Calculated properties

When Ag₆MgLi in Fm-3m is calculated with r2SCAN, the formation energy per atom is -0.12 eV atom⁻¹.
We ran r2SCAN on Ga₃ZnKP₄ in P3m1 and found that its mean atomic volume is 21.4 A^3/atom.
When Ti₂HgCaO₆ in R3 is calculated with r2SCAN with the gap of HSE06, with independent particles, the film k at 633 nm is 0.00 and the index of refraction of the film at 633 nm is 2.44.
When Zn₂TaLi₃As₄ in I-42m is calculated with HSEsol, the computed band gap is 0.75 eV.
When a (101)-oriented surface of Al₂ZnCuCa₂Sb₂O₁₂ in P4₂/n is calculated with r2SCAN, the surface energy σ is 1.64 J m-2.
When SnCd₃Na₂O₆ in Fddd is calculated with HSE06, the magnetic moment per atom is 0.00 Bohr magnetons per atom.
We ran vdW-DF-cx on ordered Ta₀.₂₅Nb₀.₇₅S₂ in P-6m2 and found that its formation energy per atom is -1.13 eV atom⁻¹.
When Bi₂YO₄I in P4/mmm is calculated with HSE06, the magnetic moment per atom is 0.00 Bohr magnetons per atom.
We ran Boltzmann equation in r2SCAN+rVV10 on beta-BiI (temperature: 300) and found that its orientation-averaged phonon thermal conductivity at room temperature from r²SCAN Boltzmann transport calculations is 0.94 W m⁻¹ K⁻¹, its minimum principal component of κph(300 K) from the BTE at the r²SCAN level is 0.39 W m⁻¹ K⁻¹, its κ_lat anisotropy (most conductive over least conductive direction) at room temperature in r2SCAN with a dispersion correction is 4.9, its r2SCAN+vdW average phonon linewidth-to-frequency ratio at room temperature is 2.7 % and its wave-like tunneling fraction of the lattice thermal conductivity at room temperature from the Boltzmann transport equation with r2SCAN is 5.00 %.
We ran G0W0 from r2SCAN on NbS₂ in C2/m (start: r²SCAN) and found that its G0W0 electron lifetime at 2 eV is 2.5 fs, its mean free path for inelastic scattering of 2 eV electrons at the G0W0 level is 0.5 nm, its quasihole lifetime at 2 eV from one-shot GW is 6.0 fs, its hole λ_inel (2 eV, G₀W₀) is 2.5 nm and its mean free path for inelastic scattering of 5 eV electrons at the G0W0 level is 0.7 nm.
We ran r2SCAN, quasi-harmonic to first order on Al₂NiMn in I4/mmm and found that its r²SCAN orientation-averaged coefficient of linear thermal expansion at room temperature is 16.2 ppm/K, its mean linear CTE (300–1000 K, r2SCAN) is 17.5 ppm/K, its r2SCAN Grüneisen parameter γ at room temperature is 1.94 and its constant-volume thermal pressure coefficient at room temperature from the r2SCAN functional is 5.67 MPa/K.
We ran r2SCAN on MgGa6Al5Nb3O24 in Cm and found that its K0 is 169 GPa.
We ran r2SCAN+rVV10 on InSiAsS in R3m and found that its magnetic moment per atom is 0.00 Bohr magnetons per atom.
When CuRhSi in Pnma is calculated with r2SCAN, the mean atomic volume is 12.4 A^3/atom.
We ran r2SCAN on a (100)-oriented surface of ordered Sn₀.₇₅Ge₀.₂₅O₂ in Cmmm and found that its surface energy σ is 1.25 J m-2.
When CuBaGe in P6₃/mmc (spin-orbit: if heavy) is calculated with linear response in r2SCAN, the EPC constant λ (r2SCAN, SOC-corrected where applicable) is 0.45.